First-principles data

Formula; Symmetry; Case; Theory; Result
(11-20) Hf₃O surface; P6₃22, hexagonal; 13.8 Å film; HISS; workfunction 3.41 eV
Y₂RuIr₃Si₄; C222, orthorhombic; -; r2SCAN+SOC; DOS within ~0.4 eV of EF 0.447 states/eV per atom